DFT results

With vdW-DF2, we obtain for LaZnSi (space group I-4m2) (on the lattice of LaAuSi) a density of states within about 0.2 eV of the Fermi level of 0.673 states/eV per atom.
Calculations on HfNbSnC (space group P-3m1) with WC yield a density of states within about 0.2 eV of the Fermi level of 0.367 states/eV per atom.
Calculations on TiNbCu3Al3 (space group P4mm) with BEEF-vdW yield a density of states within about 0.2 eV of the Fermi level of 0.682 states/eV per atom.
Calculations on tantalum monoxide (space group P4/nmm) with DFT-PBEsol yield a density of states within about 0.2 eV of the Fermi level of 0.600 states/eV per atom and a mean Fermi velocity of 4.282 10⁵ m/s.
With DFT (r2SCAN), we obtain for AuZn5 (space group P-62m) (at 10 GPa) a density of states within about 0.2 eV of the Fermi level of 0.146 states/eV per atom.
With r²SCAN+SOC, we obtain for Ta2MoLi (space group P4/mmm) (on the lattice of Ta2MoZn) a density of states within about 0.2 eV of the Fermi level of 0.750 states/eV per atom and a mean Fermi velocity of 3.614 10⁵ m/s.
With DFT-PBEsol, we obtain for ZrCuAl2 (space group Cmcm) a density of states within about 0.2 eV of the Fermi level of 0.716 states/eV per atom, a shear modulus (Hill average) of 56.09 GPa, a Young's modulus (Hill average) of 146.2 GPa, a Poisson's ratio (Hill average) of 0.303, a longitudinal speed of sound in a polycrystal of 6.051 km/s and a transverse speed of sound in a polycrystal of 3.217 km/s.
With BEEF-vdW, we obtain for TiMoS3Se (space group P3m1) (+2.25% uniaxial strain along [11-20], other dimensions held) a density of states within about 0.2 eV of the Fermi level of 0.405 states/eV per atom, an energy relative to the unstrained cell of 4.415 meV/atom and a uniaxial stress, positive in tension of 3.165 GPa.
With LDA (VWN), we obtain for ordered WSi0.5Ge0.5 (space group P2/m) (on the lattice of Ti2SiGe) (remark: doubtful: a control may not isolate what it is meant to, or may not be quite as described) a density of states within about 0.2 eV of the Fermi level of 0.855 states/eV per atom and a mean Fermi velocity of 4.314 10⁵ m/s.
Calculations on Mo3B4 (space group Immm) with WC yield a density of states within about 0.2 eV of the Fermi level of 0.436 states/eV per atom.
With DFT (LDA), we obtain for Sr2ZrAlO6 (space group Fm-3m) a density of states within about 0.2 eV of the Fermi level of 0.452 states/eV per atom.
With HISS, we obtain for Ba3MgAg2 (space group P4/mmm) a density of states within about 0.2 eV of the Fermi level of 0.904 states/eV per atom.
Calculations on rhombohedral LaCuO3 (+1.2% uniaxial strain along [11-20]) with MS2 yield a density of states within about 0.2 eV of the Fermi level of 0.255 states/eV per atom.
With r²SCAN+SOC, we obtain for BaIr2Cu (space group R3m) a density of states within about 0.2 eV of the Fermi level of 1.019 states/eV per atom and a mean Fermi velocity of 2.427 10⁵ m/s.
Calculations on Lu2N (space group R-3m) with HSEsol yield a density of states within about 0.2 eV of the Fermi level of 0.513 states/eV per atom, a mean Fermi velocity of 4.385 10⁵ m/s, a shear modulus (Hill average) of 51.38 GPa, a Young's modulus (Hill average) of 132.1 GPa, an elastic constant C11 of 225.4 GPa and an elastic constant C12 of 68.01 GPa.
Calculations on LaYCd2 (space group Fm-3m) with r²SCAN+SOC yield a density of states within about 0.2 eV of the Fermi level of 1.169 states/eV per atom and a mean Fermi velocity of 2.655 10⁵ m/s.
Calculations on VPdNi2Ge2 (space group P4mm) (at 10 GPa) with DFT-PBEsol yield a density of states within about 0.2 eV of the Fermi level of 0.877 states/eV per atom.
Calculations on PtAg3 (space group Pm-3m) with mBEEF yield a density of states within about 0.2 eV of the Fermi level of 0.310 states/eV per atom and a mean Fermi velocity of 9.172 10⁵ m/s.
Calculations on Au2Cu3In (space group P-6m2) with hybrid DFT (HSE06) yield a density of states within about 0.2 eV of the Fermi level of 0.239 states/eV per atom.
With DFT (LDA), we obtain for Hf2VAu (space group P4/mmm) a density of states within about 0.2 eV of the Fermi level of 1.132 states/eV per atom and a mean Fermi velocity of 3.087 10⁵ m/s.
Calculations on Al2NP (space group P-4m2) (-2.4% uniaxial strain along [100]) with DFT (LDA) (remark: doubtful: the average over energy may be far from the value at the Fermi level itself, and can even change the other way) yield a density of states within about 0.2 eV of the Fermi level of 0.130 states/eV per atom.
With DFT (LDA), we obtain for titanium monofluoride (space group R-3m) (at 3 GPa) a density of states within about 0.2 eV of the Fermi level of 0.327 states/eV per atom and a mean Fermi velocity of 1.699 10⁵ m/s.
With AM05+SOC, we obtain for MoNb6In (space group Pm-3) (remark: doubtful) a density of states within about 0.2 eV of the Fermi level of 0.772 states/eV per atom.
Calculations on Sc2AgZn (space group Cmcm) with r²SCAN+D3(BJ)-ATM yield a density of states within about 0.2 eV of the Fermi level of 0.673 states/eV per atom.
Calculations on Ni2AuGa (space group P4/mmm) (-1.2% biaxial strain in the (001) plane) with WC yield a density of states within about 0.2 eV of the Fermi level of 0.483 states/eV per atom, a mean Fermi velocity of 1.985 10⁵ m/s, an energy relative to the unstrained cell of 2.487 meV/atom and a mean in-plane stress, positive in tension of -2.451 GPa.
With optB88-vdW+U, we obtain for CrSnO2 (space group P63/mmc) (-0.75% biaxial strain in the (11-20) plane) a density of states within about 0.2 eV of the Fermi level of 0.103 states/eV per atom, a spin polarisation near the Fermi level of 1.21 % and a largest spin moment on one atom of 3.027 μB.
Calculations on Mo2IrSi3 (space group P4/mmm) with DFT (r2SCAN) yield a density of states within about 0.2 eV of the Fermi level of 0.582 states/eV per atom.
With OFR2, we obtain for titanium diselenide (space group P63mc) (-1.6% biaxial strain in the (0001) plane) a density of states within about 0.2 eV of the Fermi level of 0.302 states/eV per atom.
Calculations on Ta2GaB (space group P63/mmc) with DFT (r2SCAN) yield a density of states within about 0.2 eV of the Fermi level of 0.204 states/eV per atom.
With DFT (r2SCAN), we obtain for AuAgSn (space group P4/nmm) a density of states within about 0.2 eV of the Fermi level of 0.325 states/eV per atom, a Drude plasma energy (mean over directions) of 7.632 eV, a Drude plasma energy (in the basal plane) of 8.034 eV, a Drude plasma energy (along c) of 6.757 eV, a resistivity times mean free path, ρλ (mean over directions) of 10.18 10⁻¹⁶ Ω m² and a resistivity times mean free path, ρλ (in the basal plane) of 9.215 10⁻¹⁶ Ω m².
With vdW-DF-cx, we obtain for WMoIrPt (space group Pmmm) a density of states within about 0.2 eV of the Fermi level of 0.616 states/eV per atom and a mean Fermi velocity of 4.809 10⁵ m/s.
Calculations on NbMoTe4 (space group P-6m2) with r²SCAN+rVV10 yield a density of states within about 0.2 eV of the Fermi level of 0.525 states/eV per atom.